First-principles data

Compound & Space group & Case & Theory & Remark & Result \\
\hline
zinc-blende GeSi & F-43m, #216 & Ge(i) center, alloy with ordered site occupancy, spin-only moment 0 μ_B at charge state +2, 1 μ_B at charge state +1 & DD-r²SCAN + one-dimensional multiphonon theory with HSE06 coupling & one charge is never the lowest (negative U); from an extrapolated curve; other routes probably dominate; depends on where the coupling is taken; such values missed their lab check badly, and real capture can be far faster & direct multiphonon capture cross-section at 300 K (electron capture at charge +2) 1.7e-18 cm² \\
α-Al2O3 & R-3c & Ru on Al's site, net spin 0 μB at charge -1 and 1 μB at charge -2 & DD-r²SCAN + one-dimensional multiphonon theory with HSE06 coupling & one charge is never the lowest (negative U); the carrier changes its orbital on the way; from an extrapolated curve; such values missed their lab check badly, and real capture can be far faster & direct multiphonon capture cross-section at 300 K (electron capture at charge -1) 4.1e-19 cm² \\
ferroelectric orthorhombic HfO2 & - & H(i) center, spin state with total moment 1 μB for defect charge 0 and 0 μB for defect charge -1, metastable form of the defect at charge 0 & DD-r²SCAN + one-dimensional multiphonon theory with HSE06 coupling & one charge is never the lowest (negative U); from an extrapolated curve; such values missed their lab check badly, and real capture can be far faster & direct multiphonon capture cross-section at 300 K (electron capture at charge 0) 7.9e-18 cm² \\
low quartz (O2Si) & - & Sn(Si) center, spin magnetic moments of 0 and 1 μB in charge states 0 and -1, respectively & HISS + one-dimensional multiphonon theory with HSE06 coupling & the same atoms are lower as another defect; one vibration describes it poorly; near or past the s-wave limit, so it only shows fast capture; such values missed their lab check badly, and real capture can be far faster & direct multiphonon capture cross-section at 300 K (electron capture at charge 0) 5.4e-13 cm² \\
beta-N4Si3 & - & V(N) center, 3-coordinate N site, mean N–Si bond length 1.73 Å, spin-only moments 1 μB (charge +2) and 0 μB (charge +1) & DD-r²SCAN + one-dimensional multiphonon theory with HSE06 coupling & one charge is never the lowest (negative U); from an extrapolated curve; such values missed their lab check badly, and real capture can be far faster & direct multiphonon capture cross-section at 300 K (hole capture at charge +1) 4.4e-21 cm² \\
4H-CSi & - & V(C) center, C_k site, net magnetic moment 0 μB when the charge is +2 and 1 μB when it is +1 & HSE06 + one-dimensional multiphonon theory & the carrier changes its orbital on the way; such values missed their lab check badly, and real capture can be far faster & direct multiphonon capture cross-section at 300 K (hole capture at charge +1) 2.8e-21 cm²; direct multiphonon capture cross-section at 150 K (hole capture at charge +1) 1.2e-22 cm²; direct multiphonon capture cross-section at 450 K (hole capture at charge +1) 2.6e-20 cm²; direct multiphonon capture coefficient at 300 K (hole capture at charge +1) 2.6e-14 cm³/s; activation energy of the capture cross-section near 300 K (hole capture at charge +1) 0.14 eV \\
monoclinic GaInO4Zn & P2/m, #10 & Re(Ga) center, ordered cation arrangement, net magnetization 1 μB (q = +3), 2 μB (q = +2) & DD-r²SCAN + one-dimensional multiphonon theory with HSE06 coupling & from an extrapolated curve; other routes probably dominate; depends on where the coupling is taken; such values missed their lab check badly, and real capture can be far faster & direct multiphonon capture cross-section at 300 K (electron capture at charge +3) 3.5e-21 cm² \\
diamond cubic Si & Fd-3m, #227 & Sc(i) center, spin magnetic moments of 0 and 1 μB in charge states +3 and +2, respectively & r²SCAN + one-dimensional multiphonon theory with HSE06 coupling & one charge would lose its carrier to a band; from an extrapolated curve; other routes probably dominate; such values missed their lab check badly, and real capture can be far faster & direct multiphonon capture cross-section at 300 K (hole capture at charge +2) 9.6e-23 cm² \\
hexagonal GaN & - & Ga(i) center, spin magnetic moments of 1 and 0 μB in charge states +2 and +1, respectively & HISS + one-dimensional multiphonon theory with HSE06 coupling & one vibration describes it poorly; near or past the s-wave limit, so it only shows fast capture; such values missed their lab check badly, and real capture can be far faster & direct multiphonon capture cross-section at 300 K (electron capture at charge +2) 5.4e-14 cm² \\